Computed values

Q: What does r²SCAN+rVV10 give for a free-standing (001) slab of antipolar orthorhombic (Pbca) ZrO$_2$ with 6 cation layers (orientation referred to a 10.1 Å × 5.3 Å × 5.1 Å cell, uncovered faces, each 53 Å² cell containing 1 Sr in place of central-layer Zr plus 1 O vacancy) (remark: not checked against measurements; the doped film is only metastable)?
A: The avg. effective CN of Sr is 7.3, the mean strontium bond length ⟨d⟩ is 2.477 angstrom, the ⟨q$_{Bader}$⟩ of Sr is 1.59 e, the shortest Sr–V_O distance is 2.09 angstrom and the bond-vector change averaged over bonds far from the dopants is 0.13 angstrom.